Simulation summary

At the rev-vdW-DF2 on r²SCAN+rVV10 geometries level, the reaction Y-O + NH3 → Y-NH2 + H-O of one molecule with one Y-O bond in Y₂Si₂O₇ with an amorphous structure (d(Y–O) = 2.26 Å, site selected for a low-lying TS and product, Y attacked (8 O neighbours), O leaving (1 Si + 2 Y, at 98° and 141° to the bond)) (remark: barely checked against measurements; a learned potential made the glass; other bonds change too; probably about 0.2 eV too low, to judge by coupled cluster on molecules; the search is unsure in glasses with a metal; the attacked bond doesn't fully break) shows an E(TS) − E(free molecule) − E(empty glass) of 0.15 eV and an activation energy Ea from the lowest-energy pre-reaction state at the bond of 0.75 eV.
At the r²SCAN+rVV10 level, the reaction O-H* + Ti(NMe2)4 → O-Ti(NMe2)3* + HNMe2 (first ligand exchange) on hydroxylated bixbyite Y2O3(111), with 3.1 bridging OH per nm² (1.94 nm² cell) (remark: this method missed its lab check on barriers; a higher saddle may lie on the way) shows a saddle-point energy relative to the separated reactants of -1.14 eV and a reverse activation energy from the adsorbed products of 1.29 eV.
At the rev-vdW-DF2 on r²SCAN+rVV10 geometries level, the reaction Si-O + HCl → Si-Cl + H-O of one molecule with one Si-O bond in amorphous SiO2 of ordinary density, built by bond switching (at one 1.62 Å bond picked as typical, with the attacked Si bonded to 4 O, and the leaving O to 2 Si at an angle of 156° to the bond) (remark: barely checked against measurements; the glass is a bond-switching model; probably about 0.2 eV too low, to judge by coupled cluster on molecules; the attacked bond doesn't fully break) shows an E(TS) − E(free molecule) − E(empty glass) of 1.71 eV and an activation energy Ea from the lowest-energy pre-reaction state at the bond of 2.09 eV.
At the r²SCAN+rVV10 level, the reaction S-S + NH3 → S-NH2 + H-S of one molecule with one S-S bond in amorphous GeS2 (at one 2.05 Å bond picked for a low transition state and for a low product, with the attacked S bonded to 1 S and 1 Ge, and the leaving S to 1 S and 1 Ge at an angle of 104° to the bond) (remark: barely checked against measurements; a learned potential made the glass; other bonds change too; probably about 0.2 eV too low, to judge by coupled cluster on molecules) shows an E(TS) − E(free molecule) − E(empty glass) of 0.43 eV.
At the r²SCAN+rVV10 level, the reaction Si-O + HCl → Si-Cl + H-O of one molecule with one Si-O bond in SiOₓ glass (x = 1.75, simulated as Si₄₀O₇₀) (at one 1.64 Å bond picked for a low product, with the attacked Si bonded to 3 O and 1 Si, and the leaving O to 2 Si at an angle of 139° to the bond) (remark: barely checked against measurements; the glass is a bond-switching model; probably about 0.2 eV too low, to judge by coupled cluster on molecules) shows an E(TS) − E(free molecule) − E(empty glass) of 1.11 eV and an activation energy Ea from the lowest-energy pre-reaction state at the bond of 0.49 eV.
At the RPBE//r²SCAN+rVV10 level, the etch step (*Si)2(*SiH)Si(NH2) + HBr(g) → (*Si)2SiBr(NH2) + *SiH2 (HBr breaking the Si-Si dimer bond) on NH₂/H-terminated Si(100)-(2×1) (one of each per dimer, all NH₂ on one side of the row) (supercell cross-section 1.18 nm²) (remark: r2SCAN+rVV10 missed its lab check on barriers; a higher saddle may lie on the way) shows a relative TS energy (separated reactants = 0) of 0.92 eV and a ΔE‡_rev of 1.13 eV.
At the r²SCAN+rVV10 level, the ligand transfer F* + SnCl4 → Cl* + SnFCl3, which hands Cl to a top In atom (originally bonded to 3 O and 3 F) on fluorinated (111) facet of bixbyite In₂O₃ carrying 3.4 F per square nanometre (1.78 nm^2 surface supercell) (remark: this method missed its lab check on barriers; a higher saddle may lie on the way; the barrier may be largely the molecule's release from another site) shows a transition-state energy vs. reactants at infinite separation of -0.71 eV and a reverse activation energy from the adsorbed products of 0.77 eV.
According to PBE0-D3(BJ) on r²SCAN+rVV10 geometries, the reaction Ge-Ge + HCl → Ge-Cl + H-Ge of one molecule with one Ge-Ge bond in GeSe with an amorphous structure (at one typical 2.5 Å bond, attacked Ge bonded to 3 Se and 1 Ge, leaving Ge bonded to 4 Ge at 82°, 107° and 112° to the bond) (remark: barely checked against measurements; a learned potential made the glass; other bonds change too; probably about 0.2 eV too low, to judge by coupled cluster on molecules) has an E(TS) − E(free molecule) − E(empty glass) of 1.69 eV and an activation energy Ea from the lowest-energy pre-reaction state at the bond of 1.21 eV.
According to r²SCAN+rVV10, the reaction Si-O + H2S → Si-SH + H-O of one molecule with one Si-O bond in borophosphosilicate glass with three B and two P to 14 Si (modelled as Si28B6P4O75) (at one 1.61 Å bond picked as typical, with the attacked Si bonded to 4 O, and the leaving O to 2 Si at an angle of 150° to the bond) (remark: barely checked against measurements; the glass is a bond-switching model; probably about 0.2 eV too low, to judge by coupled cluster on molecules) has an E(TS) − E(free molecule) − E(empty glass) of 2.19 eV and an activation energy Ea from the lowest-energy pre-reaction state at the bond of 2.54 eV.
According to rev-vdW-DF2 on r²SCAN+rVV10 geometries, the reaction Ge-Se + HBr → Ge-Br + H-Se of one molecule with one Ge-Se bond in GeSe₂ with an amorphous structure (on average for 3 bonds taken as representative) (remark: barely checked against measurements; a learned potential made the glass; probably about 0.2 eV too low, to judge by coupled cluster on molecules; at some sites the attacked bond doesn't fully break; at some sites a higher saddle may lie on the way) has an E(TS) − E(free molecule) − E(empty glass) of 0.81 eV and an activation energy Ea from the lowest-energy pre-reaction state at the bond of 0.82 eV.